r2SCAN meta-GGA run on ε-TaN [P-62m], Ag substitutional on Ta (3-fold site), 11.1% Ag doping finished: DOS within ~0.4 eV of EF = 0.245 states/eV per atom
r2SCAN meta-GGA run on Pd2SbTe3 [P-3], neutral native Te interstitial, cell size N_atoms = 36 finished: DOS within ~0.4 eV of EF = 0.504 states/eV per atom
HSE06 hybrid DFT run on K2NbRuO6 [Fm-3m], S substitutional on O, 1/24 substitution (remark: doubtful: the cells may differ in a second way, such as a distortion that only some of them made, so their differences needn't come from the stated change) finished: DOS within ~0.4 eV of EF = 0.229 states/eV per atom
r2SCAN meta-GGA run on Mg2La3Pt2AuIn [Amm2] finished: DOS within ~0.4 eV of EF = 0.668 states/eV per atom
HSE06 hybrid DFT run on Ti4TaW13 [P3m1], close pair finished: DOS within ~0.4 eV of EF = 0.628 states/eV per atom
AM05+SOC run on Mo3Rh [Pm-3n] finished: DOS within ~0.4 eV of EF = 1.182 states/eV per atom
r2SCAN meta-GGA run on Hf4GeSi [I422], neutral Ge vacancy, cell size N_atoms = 24 finished: DOS within ~0.4 eV of EF = 0.479 states/eV per atom
r2SCAN meta-GGA run on IrPt2Zn [Cmmm], neutral Zn-on-Pt antisite defect, cell size N_atoms = 32 finished: DOS within ~0.4 eV of EF = 0.651 states/eV per atom
GGA-PBEsol run on Y4PtGa12 [Im-3m], Al substitutional on Ga (9-fold site), 1/24 substitution finished: DOS within ~0.4 eV of EF = 0.244 states/eV per atom
HSE06 hybrid DFT run on Ta2Ru5Co [P4/mmm] finished: DOS within ~0.4 eV of EF = 0.832 states/eV per atom, Voigt–Reuss–Hill shear modulus = 123.8 GPa, Young's modulus E in the Hill approximation = 327.1 GPa, elastic tensor component C11 = 388.0 GPa, elastic tensor component C12 = 250.0 GPa, elastic tensor component C13 = 270.6 GPa
v2-sregTM run on ZrGa2Al [I-4m2] finished: DOS within ~0.4 eV of EF = 0.305 states/eV per atom
HSE06 hybrid DFT run on NbPtSi [Pnma], Co substituting for Pt, 12.5% Co finished: DOS within ~0.4 eV of EF = 0.380 states/eV per atom
GGA-PBEsol run on Mg4Hf4CuAg3Zn4 [P-43m] (remark: doubtful) finished: DOS within ~0.4 eV of EF = 0.374 states/eV per atom
r2SCAN+D3(BJ) run on Ba3Ir4Ge16 [Fmmm] finished: DOS within ~0.4 eV of EF = 0.424 states/eV per atom
HSE06 hybrid DFT run on Zr7As4 [P-1], Bi substitutional on As (site 4 of 4), 1/16 substitution finished: DOS within ~0.4 eV of EF = 0.494 states/eV per atom
HSE06 hybrid DFT run on cubic Pt3Al, Bi substitutional on Al, 1/8 substitution finished: DOS within ~0.4 eV of EF = 0.449 states/eV per atom